Calculated properties

According to GGA-PBEsol, Hg3SnSe3Te [Amm2] has a softest optical mode frequency at q = 0 (negative if unstable) of 28.52 cm⁻¹.
At the GGA-PBEsol level, FeCo2Al3 [I4/mmm] shows a bulk modulus K of 195 GPa.